Computed values

the cleavage of the Si–N bond in the silicon nitride model cluster Si(NHSiH$_{3}$)(NH$_{2}$)$_{2}$-NH$_{2}$ by aqueous OH⁻ in the presence of N(CH$_{3}$)$_{4}$⁺ (3 further explicit waters, etchant at 1 mol/L, its parts already together, associative path) was studied in ωB97M-V/C-PCM//B3LYP-D4 (remark: this method missed its lab check), where its Gibbs free energy of the reactant complex relative to the separated reactants at 25 °C equals 29.1 kJ mol⁻¹, its relative Gibbs energy of TS1 (Si-O formation, 25 °C, separated reactants taken as zero) equals 76.9 kJ mol⁻¹, its ΔG(INT1, adduct) at 25 °C relative to separated reactants equals 30.4 kJ mol⁻¹, its Gibbs free energy of the second intermediate (adduct) relative to the separated reactants at 25 °C equals 14.6 kJ mol⁻¹, its Gibbs free energy of the third intermediate (adduct) relative to the separated reactants at 25 °C equals 17.8 kJ mol⁻¹ and its ΔG of the product complex vs. separated reactants (25 °C) equals -41.6 kJ mol⁻¹.
the aqueous cleavage of the Si-N bond of Si(NH2)2(OH)-NHSiH3 (a cluster model of silicon nitride) by HF (4 further explicit waters, etchant at 1 mol/L, associative path) was studied in PBE0-D3(BJ)/SMD//B3LYP-D4 (remark: this method missed its lab check), where its Gibbs free energy of the reactant complex relative to the separated reactants at 25 °C equals -7.5 kJ mol⁻¹, its relative Gibbs energy of TS1 (Si-F formation, 25 °C, separated reactants taken as zero) equals 12.3 kJ mol⁻¹, its ΔG(INT1, adduct) at 25 °C relative to separated reactants equals -40.7 kJ mol⁻¹, its ΔG‡(TS2, H transfer) measured from the separated reactants at 25 °C equals 6.8 kJ mol⁻¹, its Gibbs free energy of the second intermediate (adduct) relative to the separated reactants at 25 °C equals 4.8 kJ mol⁻¹ and its ΔG‡ of TS3 (step with 2 H transfers) with respect to the separated reactants at 25 °C equals 10.3 kJ mol⁻¹.
Within LC-ωPBE-D3(BJ)/SMD//B3LYP-D4, the aqueous cleavage of the Si-O bond of SiF3-OSn(OH)3 (a cluster model of a silicate of Sn) by water (3 further explicit waters, in pure water, associative path) (remark: this method missed its lab check; includes the metal's uptake of water; the metal may hold too few waters; forms with a further bridge, which can be much lower, were left out) is found to have a Gibbs free energy of the reactant complex relative to the separated reactants at 25 °C of -44.2 kJ mol⁻¹, a relative Gibbs energy of TS1 (Si-O formation, 25 °C, separated reactants taken as zero) of -14.4 kJ mol⁻¹, a ΔG(INT1, adduct) at 25 °C relative to separated reactants of -23.3 kJ mol⁻¹, a Gibbs free energy of the second intermediate (adduct) relative to the separated reactants at 25 °C of -40.1 kJ mol⁻¹, a ΔG‡ of TS3 (step with 2 H transfers) with respect to the separated reactants at 25 °C of -10.1 kJ mol⁻¹ and a Gibbs free energy of the third intermediate (adduct) relative to the separated reactants at 25 °C of -29.9 kJ mol⁻¹.
Within ωB97M-V/C-PCM//B3LYP-D4, the H$_{3}$O⁺-assisted cleavage of the Si–N bond of Si(OH)$_{2}$F-NHSiH$_{3}$ (a Si3N4 model cluster) by H$_{3}$PO$_{4}$ in water (3 further explicit waters, etchant at 1 mol/L, its parts already together, associative path) (remark: this method missed its lab check) is found to have a Gibbs free energy of the reactant complex relative to the separated reactants at 25 °C of 22.6 kJ mol⁻¹, a relative Gibbs energy of TS1 (Si-O formation, 25 °C, separated reactants taken as zero) of 27.6 kJ mol⁻¹, a ΔG$_{IM}$ relative to the sum of the isolated reactants (adduct intermediate, T = 25 °C) of 7.5 kJ mol⁻¹, a relative Gibbs energy of TS2 at 25 °C (Si-N cleavage and 2 H transfers, separated reactants set to zero) of 29.4 kJ mol⁻¹ and a ΔG of the product complex vs. separated reactants (25 °C) of -40.8 kJ mol⁻¹.
Within PBE0-D3(BJ)/SMD//B3LYP-D4, breaking of the germanium-oxygen (Ge-O) bond of the GeO$_{2}$ model cluster Ge(OH)$_{3}$-OGe(OH)$_{3}$ by ethanedioic acid in water (3 further explicit waters, etchant at 1 mol/L, associative path) (remark: this method missed its lab check) is found to have a Gibbs free energy of the reactant complex relative to the separated reactants at 25 °C of 13.1 kJ mol⁻¹, a relative Gibbs energy of TS1 (Ge-O formation, 25 °C, separated reactants taken as zero) of 49.3 kJ mol⁻¹, a ΔG(INT1, adduct) at 25 °C relative to separated reactants of 32.3 kJ mol⁻¹, a Gibbs free energy of the second intermediate (adduct) relative to the separated reactants at 25 °C of 20.7 kJ mol⁻¹, a Gibbs free energy of TS3 (Ge–O bond formation with H transfer) relative to the separated reactants at 25 °C of 43.8 kJ mol⁻¹ and a Gibbs free energy of the third intermediate (adduct) relative to the separated reactants at 25 °C of 4.8 kJ mol⁻¹.
Within ωB97M-V/C-PCM//B3LYP-D4, H$_{2}$O$_{2}$-mediated cleavage of the Ti–N bond in aqueous solution (O–O bond preserved, oxidised titanium nitride surface modelled as a TiF$_{3}$-NHTi(OH)$_{3}$ cluster) (3 further explicit waters, etchant at 1 mol/L, a path on which the metal first binds the new group) (remark: this method missed its lab check; includes the metal's uptake of water; the metal may hold too few waters; forms with a further bridge, which can be much lower, were left out) is found to have a Gibbs free energy of the reactant complex relative to the separated reactants at 25 °C of -87.8 kJ mol⁻¹, a relative Gibbs energy of TS1 (Ti-O formation, 25 °C, separated reactants taken as zero) of -56.6 kJ mol⁻¹, a G$_{rel}$ of the 1st intermediate (intact bond, new metal-bound group other than H2O, T = 25 °C, referenced to separated reactants) of -86.1 kJ mol⁻¹, a ΔG‡(TS2, H transfer) measured from the separated reactants at 25 °C of -82.7 kJ mol⁻¹, a ΔG of the second intermediate vs. separated reactants (bond intact, new ligand other than H2O on the metal, 25 °C) of -82.0 kJ mol⁻¹ and a G$_{rel}$ of the 3rd TS (H transfer, T = 25 °C, zero at separated reactants) of -75.8 kJ mol⁻¹.
the aqueous cleavage of the Si-C bond of SiH-CH2 at a corner of the cage Si4(CH2)6, whose other corners bear H (a cluster model of SiC) by F⁻ (3 further explicit waters, etchant at 1 mol/L, associative path) was studied in LC-ωPBE-D3(BJ)/SMD//B3LYP-D4 (remark: this method missed its lab check), where its Gibbs free energy of the reactant complex relative to the separated reactants at 25 °C equals 35.3 kJ mol⁻¹, its relative Gibbs energy of TS1 (Si-F formation, 25 °C, separated reactants taken as zero) equals 134.9 kJ mol⁻¹, its ΔG$_{IM}$ relative to the sum of the isolated reactants (adduct intermediate, T = 25 °C) equals 128.5 kJ mol⁻¹ and its ΔG of the product complex vs. separated reactants (25 °C) equals 30.8 kJ mol⁻¹.
the acid hydrolysis of the Ge-O bond in Ge(OH)$_{3}$-OH by aqueous H$_{3}$O⁺ (3 further explicit waters, etchant at 1 mol/L, associative path) was studied in r2SCAN-D4/SMD//B3LYP-D4 (remark: this method missed its lab check; probably too high, as the hydronium must stay beside the bond), where its Gibbs free energy of the reactant complex relative to the separated reactants at 25 °C equals 23.5 kJ mol⁻¹, its ΔG‡(TS1) vs. separated reactants (Ge–O formation + H transfer, 25 °C) equals 36.8 kJ mol⁻¹, its ΔG$_{IM}$ relative to the sum of the isolated reactants (adduct intermediate, T = 25 °C) equals 35.4 kJ mol⁻¹, its G(TS2) − G(separated reactants) for Ge–O bond breaking with H transfer at 25 °C equals 37.0 kJ mol⁻¹ and its ΔG of the product complex vs. separated reactants (25 °C) equals 22.0 kJ mol⁻¹.
Within PBE0-D3(BJ)/SMD//B3LYP-D4, the aqueous cleavage of the Si-O bond of Si(OSiH3)2(O⁻)-OSiH3 (a cluster model of SiO2 in an alkali) by water (helped by H3PO4) (3 further explicit waters, etchant at 1 mol/L, associative path) (remark: this method missed its lab check) is found to have a Gibbs free energy of the reactant complex relative to the separated reactants at 25 °C of -50.6 kJ mol⁻¹, a ΔG(INT1, adduct) at 25 °C relative to separated reactants of 1.3 kJ mol⁻¹, a ΔG‡(TS2, H transfer) measured from the separated reactants at 25 °C of 0.5 kJ mol⁻¹, a Gibbs free energy of the second intermediate (adduct) relative to the separated reactants at 25 °C of -4.5 kJ mol⁻¹, a Gibbs free energy of the third intermediate (adduct) relative to the separated reactants at 25 °C of -1.9 kJ mol⁻¹ and a ΔG‡ of TS4 (Si–O bond scission) measured from the separated reactants at 25 °C of 5.7 kJ mol⁻¹.
Within PBE0-D3(BJ)/SMD//B3LYP-D4, Si-O bond breaking by H$_{3}$PO$_{4}$(aq) in SiO$_{2}$ modeled as a Si(OH)$_{3}$-OSiH$_{3}$ cluster (6 further explicit waters, etchant at 1 mol/L, associative path) (remark: this method missed its lab check) is found to have a Gibbs free energy of the reactant complex relative to the separated reactants at 25 °C of 12.9 kJ mol⁻¹, a relative Gibbs energy of TS1 (Si-O formation, 25 °C, separated reactants taken as zero) of 56.7 kJ mol⁻¹, a ΔG(INT1, adduct) at 25 °C relative to separated reactants of 48.8 kJ mol⁻¹, a G$_{rel}$ of the 3rd TS (Si-O bond-breaking step, T = 25 °C, zero at isolated reactants) of 72.2 kJ mol⁻¹ and a ΔG of the product complex vs. separated reactants (25 °C) of 27.9 kJ mol⁻¹.
Within DLPNO-CCSD(T)/CBS//B3LYP-D4 plus ωB97M-V/SMD solvation, Si–O bond hydrolysis of SiH$_{3}$-OH in water (3 further explicit waters, in pure water, associative path) (remark: this method missed its lab check) is found to have a Gibbs free energy of the reactant complex relative to the separated reactants at 25 °C of 12.5 kJ mol⁻¹, a ΔG$_{IM}$ relative to the sum of the isolated reactants (adduct intermediate, T = 25 °C) of 108.4 kJ mol⁻¹ and a ΔG of the product complex vs. separated reactants (25 °C) of 12.4 kJ mol⁻¹.
the breaking by OH⁻ in the presence of N(CH$_{3}$)$_{4}$⁺, in water, of the Si-Si bond of an edge Si(OH)$_{2}$-Si on a ten-atom silicon cage capped with H (a (100)-face cluster model of silicon) (3 further explicit waters, etchant at 1 mol/L, its parts already together, associative path) was studied in PBE0-D3(BJ)/SMD//B3LYP-D4 (remark: this method missed its lab check), where its Gibbs free energy of the reactant complex relative to the separated reactants at 25 °C equals -26.9 kJ mol⁻¹, its relative Gibbs energy of TS1 (Si-O formation, 25 °C, separated reactants taken as zero) equals 35.0 kJ mol⁻¹, its ΔG(INT1, adduct) at 25 °C relative to separated reactants equals 1.3 kJ mol⁻¹, its Gibbs energy of the 2nd intermediate with respect to the infinitely separated reactants at 25 °C (bond ruptured, new group attached to the centre) equals -38.0 kJ mol⁻¹, its G$_{rel}$ of the 3rd TS (H transfer, T = 25 °C, zero at separated reactants) equals -31.6 kJ mol⁻¹ and its ΔG of the product complex vs. separated reactants (25 °C) equals -84.7 kJ mol⁻¹.
Within ωB97M-V/C-PCM//B3LYP-D4, Si–Si bond cleavage by aqueous OH⁻ at the (111)-like SiH-Si corner site of the H-terminated Si10 cage cluster (3 further explicit waters, etchant at 1 mol/L, associative path) (remark: this method missed its lab check) is found to have a Gibbs free energy of the reactant complex relative to the separated reactants at 25 °C of 38.4 kJ mol⁻¹, a relative Gibbs energy of TS1 (Si-O formation, 25 °C, separated reactants taken as zero) of 54.5 kJ mol⁻¹, a ΔG(INT1, adduct) at 25 °C relative to separated reactants of 23.6 kJ mol⁻¹, a Gibbs energy of the 2nd intermediate with respect to the infinitely separated reactants at 25 °C (bond ruptured, new group attached to the centre) of 18.1 kJ mol⁻¹, a G$_{rel}$ of the 3rd TS (H transfer, T = 25 °C, zero at separated reactants) of 47.9 kJ mol⁻¹ and a ΔG of the product complex vs. separated reactants (25 °C) of -47.1 kJ mol⁻¹.
F⁻-induced Si–Si bond scission in the silicon model cluster SiH(SiH$_{3}$)$_{2}$–SiH$_{3}$ in water (3 further explicit waters, etchant at 1 mol/L, associative path) was studied in LC-ωPBE-D3(BJ)/SMD//B3LYP-D4 (remark: this method missed its lab check), where its Gibbs free energy of the reactant complex relative to the separated reactants at 25 °C equals 34.4 kJ mol⁻¹, its ΔG(INT1, adduct) at 25 °C relative to separated reactants equals 70.4 kJ mol⁻¹, its Gibbs energy of the 2nd intermediate with respect to the infinitely separated reactants at 25 °C (bond ruptured, new group attached to the centre) equals 131.0 kJ mol⁻¹, its Gibbs free energy of TS3 (Si–O bond formation with H transfer) relative to the separated reactants at 25 °C equals 131.1 kJ mol⁻¹ and its ΔG of the product complex vs. separated reactants (25 °C) equals 2.5 kJ mol⁻¹.
Within ωB97M-V/C-PCM//B3LYP-D4, Si–O bond cleavage in the titanium silicate cluster model SiF$_{3}$–OTi(OH)$_{3}$ by F⁻ in aqueous solution (3 further explicit waters, etchant at 1 mol/L, associative path) (remark: this method missed its lab check; includes the metal's uptake of water; the metal may hold too few waters; forms with a further bridge, which can be much lower, were left out) is found to have a Gibbs free energy of the reactant complex relative to the separated reactants at 25 °C of -1.3 kJ mol⁻¹, a relative Gibbs energy of TS1 (Si-F formation, 25 °C, separated reactants taken as zero) of 2.0 kJ mol⁻¹, a ΔG(INT1, adduct) at 25 °C relative to separated reactants of -30.7 kJ mol⁻¹, a Gibbs free energy change ΔG on going from the separated reactants to the second TS (Si–O bond formation) at 25 °C of -11.4 kJ mol⁻¹, a Gibbs free energy of the second intermediate (adduct) relative to the separated reactants at 25 °C of -27.0 kJ mol⁻¹ and a G$_{rel}$ of the 3rd TS (H transfer, T = 25 °C, zero at separated reactants) of -22.2 kJ mol⁻¹.
Within PBE0-D3(BJ)/SMD//B3LYP-D4, the aqueous cleavage of the Si-O bond of Si(OH)3-OH by water (4 further explicit waters, in pure water, associative path) (remark: this method missed its lab check) is found to have a Gibbs free energy of the reactant complex relative to the separated reactants at 25 °C of 9.7 kJ mol⁻¹, a ΔG(INT1, adduct) at 25 °C relative to separated reactants of 82.4 kJ mol⁻¹, a Gibbs free energy of the second intermediate (adduct) relative to the separated reactants at 25 °C of 59.1 kJ mol⁻¹, a G$_{rel}$ of the 3rd TS (Si-O bond-breaking step, T = 25 °C, zero at isolated reactants) of 66.0 kJ mol⁻¹ and a ΔG of the product complex vs. separated reactants (25 °C) of 6.8 kJ mol⁻¹.